Calculated properties

| Compound | Space group | System | Functional | Remark | Result |
|---|---|---|---|---|---|
| zinc telluride | #216 | hydrogen interstitial defect | HSE06 | - | highest stable charge 1 e; lowest stable charge -1 e |
| ceria (CeO₂) | - | indium on the cerium site | r2SCAN with HSE06 band edges | a further charge may be stable; this method missed its lab check | highest stable charge 2 e; lowest stable charge -1 e |
| In₃AlAs₄ | #215 | molybdenum on the aluminum site, atomically ordered alloy | DD-RSH-CAM | - | highest stable charge 1 e; lowest stable charge 0.00 e |
| anatase (titanium dioxide) | - | phosphorus on the titanium site | HSE06 | this method missed its lab check | highest stable charge 1 e; lowest stable charge 0.00 e |
| Zr on N's site in free-standing monolayer ZrNCl (β) | - | - | HSE06 | a further charge may be stable | highest stable charge 2 e; lowest stable charge 0.00 e |
| B-tantalum pentoxide | - | silver on the tantalum site | DD-RSH-CAM | a further charge may be stable; the carriers may be the host's own; a charge may not be stable | highest stable charge 4 e |
| 4H-silicon carbide | - | tantalum on the silicon site, Wyckoff 2a site, 4-fold coordinated by C, mean neighbour distance 1.88 Å | r2SCAN with HSE06 band edges | a further charge may be stable | highest stable charge 1 e; lowest stable charge 0.00 e |
| 2H-molybdenum ditelluride | - | phosphorus on the molybdenum site | r2SCAN+rVV10 with HSE06 band edges | this method missed its lab check | highest stable charge 1 e; lowest stable charge -1 e |
| hexagonal boron nitride | - | arsenic interstitial defect | DD-RSH-CAM | a lower state may be missing; a further charge may be stable; this method missed its lab check | highest stable charge 3 e; lowest stable charge -2 e |
| β-silicon nitride | - | tin on the silicon site | HSE06 | a further charge may be stable | highest stable charge 0.00 e; lowest stable charge -2 e |
| rhombohedral molybdenum disulfide | - | sodium interstitial defect | HSE06 | a lower state may be missing; this method missed its lab check | highest stable charge 1 e; lowest stable charge 0.00 e |
| cubic diamond (carbon) | - | tungsten interstitial defect | r2SCAN with HSE06 band edges | a lower state may be missing; a charge may not be stable | highest stable charge 2 e |